rev-vdW-DF2//r2SCAN+rVV10 gives the reaction HfCl4 → HfCl3* + Cl* at a full inhibitor layer of butanoic acid (bound by nPrCOOH → C4H7O* + O* + ½ H2; 4.0 per nm²), less one molecule per cell, on W(110) (clean surface) (A = 1.48 nm² per cell) (remark: not checked against measurements; the inhibitors move aside, over an unknown barrier) a reaction energy (from the separated reactants to the adsorbed products) of -2.05 eV.

rev-vdW-DF2//r2SCAN+rVV10 predicts that the reaction O-[C4H12NSi]* + HfCl4 → O-HfCl3* + [C4H12NSi]Cl at a full inhibitor layer of bis(dimethylamino)dimethylsilane (bound by SiMe2(NMe2)2 + H* → SiC4H12N* + C2H7N; 1.8 per nm²) on amorphous Al2O3 with 7.2 OH per nm² (1.11 nm² cell) (remark: not checked against measurements; one patch of a glass that a learned potential made; the separated products may be too high; the slab has a lower form) has a reaction energy (from the separated reactants to the separated products) of -0.41 eV.

rev-vdW-DF2 gives the fragmentation of surface-bound Ru(acac)(CO)2 into Ru(CO)2 and acac adsorbates on ruthenium (10-15) (acac: acetylacetonate) (remark: this method puts whole depositions too far uphill) a reaction energy (each species adsorbed separately) of -0.51 eV.

RPBE//rev-vdW-DF2 gives the decomposition of chemisorbed or physisorbed CH3CHCHC to surface-bound CH2CHCHC and H on Al/Rh-terminated RhAl(110) (remark: not checked against measurements) a reaction energy (each species adsorbed separately) of 0.21 eV.

rev-vdW-DF2//r2SCAN+rVV10 gives the reaction Hf(NMe2)4 → C8H23HfN4* + H* (by C-H scission; Hf(NMe2)4 = tetrakis(dimethylamido)hafnium) at a full inhibitor layer of ethanol (bound by EtOH → C2H5O* + ½ H2; 4.7 per nm²) on Cu(111) (clean surface) (A = 1.48 nm² per cell) (remark: not checked against measurements; a product has no bond to the surface, and might desorb; the inhibitors move aside, over an unknown barrier) a reaction energy (from the separated reactants to the adsorbed products) of 0.81 eV.

rev-vdW-DF2 gives MoO2I2(a) + BH2(a) → MoO2I(a) + BH2I(a) on a Mo(321) surface (remark: this method puts whole depositions too far uphill) a reaction energy (each species adsorbed separately) of 1.18 eV.

r2SCAN+rVV10//rev-vdW-DF2 gives TiF4(ads) + AlH2(ads) → AlH2F(ads) + TiF3(ads) on Al-terminated γ-TiAl(110) (remark: this method puts whole depositions too far uphill; a bond is so stretched that an adsorbate may be little more than its pieces; the energy of spin polarization is rev-vdW-DF2's; the slab's lower magnetic state isn't used) a reaction energy (each species adsorbed separately) of 0.47 eV.

r2SCAN+rVV10//rev-vdW-DF2 gives SiH2F* dissociation to SiHF* and H* on Mo/Si-terminated t-MoSi2(110) (remark: not checked against measurements) a reaction energy (each species adsorbed separately) of -0.12 eV.

HSE06-D3(BJ)//r2SCAN+rVV10 gives the reaction Ti(NMe2)4 → Ti(NMe2)3* + NMe2* (with further changes of bonds; Ti(NMe2)4 = tetrakis(dimethylamido)titanium) on Cu2O(100) with bridging OH at an areal density of 5.6/nm², standing in for copper's native oxide (A = 1.43 nm² per cell) (remark: not checked against measurements; other bonds change too) a reaction energy (from the separated reactants to the adsorbed products) of -2.07 eV.

ωB97M-V//r2SCAN+rVV10 predicts that the reaction RuCpEt(CO)2 → Ru(C5H5)Et(CO)* + CO (RuCpEt(CO)2 = dicarbonyl(cyclopentadienyl)(ethyl)ruthenium) at a full inhibitor layer of acetic acid (bound by AcOH + NH2* → C2H3O2* + NH3; 4.3 per nm²), less one molecule per cell, on amorphous Si3N4 surface with 4.3 NH2 nm⁻² and 4.3 NH nm⁻² (A = 1.16 nm² per cell) (remark: not checked against measurements; its edge-sharing tetrahedra may be unusually reactive; one patch of a glass that a learned potential made; the separated products may be too high; the slab has a lower form) has a reaction energy (from the separated reactants to the separated products) of 0.62 eV.

optB88-vdW//r2SCAN+rVV10 gives the reaction O-[C3H9Si]* + HfCl4 → O-HfCl3* + [C3H9Si]Cl at a full inhibitor layer of (dimethylamino)trimethylsilane (bound by SiMe3(NMe2) + H* → SiC3H9* + C2H7N; 2.7 per nm²) on native oxide of molybdenum, modeled as amorphous MoO3 with 4.1 OH per nm² (A = 1.46 nm² per cell) (remark: not checked against measurements; one patch of a glass that a learned potential made) a reaction energy (from the separated reactants to the adsorbed products) of 0.46 eV and a reaction energy (from the separated reactants to the separated products) of 0.23 eV.

rev-vdW-DF2 predicts that HCN* → CH* + N* on the Si-terminated NiSi2(111) surface (remark: not checked against measurements) has a reaction energy (each species adsorbed separately) of 0.88 eV.

rev-vdW-DF2 predicts that the reaction Hf(N(CH3)2)(NH2)* → Hf(N(CH3)2)* + NH2* on Hf/N-terminated HfN(100) (remark: this method puts whole depositions too far uphill; the program warned about an electronic state) has a reaction energy (each species adsorbed separately) of 1.41 eV.

r2SCAN+rVV10 predicts that the etch step *ReCl3 + *Cl → ReCl4(g) (the Re is an adatom, and takes Cl from the terrace) on Cl-covered Re(0001) (1.0 Cl atoms per nm² on the terrace) (surface area of 1.05 nm² per cell) (remark: not checked against measurements; the open-shell product is less sure) has a reaction energy (to the separated products) of 6.05 eV and a desorption energy of the gaseous product of 5.46 eV.

r2SCAN+rVV10 gives the etch step (*O)2TiF2 + HF(g) + H2O(g) → (*O)TiF3 + *OH + H2O(g) (HF breaking the Ti-O back bond, with H2O as the proton's relay; once the site has reacted with 1 HF; Ti in place of the reacting Si atom; the site also has a dative bond to *OH) on (101) surface of α-cristobalite SiO2 with a single-silanol density of 4.9 nm⁻² (simulation cell of 1.63 nm²) (remark: not checked against measurements; other bonds change too) a reaction energy (from the separated reactants to the separated products, at the best site found) of -0.59 eV.

RPBE//rev-vdW-DF2 gives COH* → CO* + H* on Rh(111) (remark: not checked against measurements) a reaction energy (each species adsorbed separately) of -0.72 eV.

r2SCAN+rVV10//rev-vdW-DF2 gives CH2NHC* → CH2NC* + H* on the Si-terminated CoSi2(111) surface (remark: not checked against measurements) a reaction energy (each species adsorbed separately) of 0.38 eV.

HSE06-D3(BJ)//r2SCAN+rVV10 gives the reaction GeCl4 → GeCl3* + Cl* on Ge(100)-p(2×2) (bare surface, buckled dimers) (A = 1.28 nm² per cell) (remark: not checked against measurements) a reaction energy (from the separated reactants to the adsorbed products) of -2.66 eV.

optB88-vdW//rev-vdW-DF2 predicts that Ta(NH)F2* → Ta(NH)F* + F* on the N-terminated ε-TaN(10-11) surface (remark: this method puts whole depositions too far uphill) has a reaction energy (each species adsorbed separately) of -0.20 eV.

r2SCAN+rVV10 predicts that the reaction Si-H* + SnCl4 → Si-Cl* + SnHCl3 on Si(110), with one H on each top Si atom (1.25 nm² cell) (remark: not checked against measurements) has a reaction energy (from the separated reactants to the adsorbed products) of -0.45 eV, a reaction energy (from the separated reactants to the separated products) of -0.18 eV and a desorption energy of the gaseous product of 0.27 eV.

optB88-vdW//rev-vdW-DF2 gives the reaction AlH(N(CH3)2)* → AlH* + N(CH3)2* on Al/Sc-terminated Al3Sc(111) (remark: this method puts whole depositions too far uphill) a reaction energy (each species adsorbed separately) of 0.37 eV.

rev-vdW-DF2 predicts that the reaction CHC* → CH* + C* on Al/Ni-terminated NiAl(110) (remark: not checked against measurements) has a reaction energy (each species adsorbed separately) of 0.31 eV.

r2SCAN+rVV10//rev-vdW-DF2 predicts that the reaction SiClF3* → SiF3* + Cl* on Si-terminated IrSi(011) (axes b < a < c) (remark: not checked against measurements) has a reaction energy (each species adsorbed separately) of -1.72 eV.

optB88-vdW//rev-vdW-DF2 gives the elementary step SiClF2* → SiClF* + F* on the Ru/Si-terminated (110) surface of RuSi in the CsCl structure type (remark: not checked against measurements) a reaction energy (each species adsorbed separately) of 0.69 eV.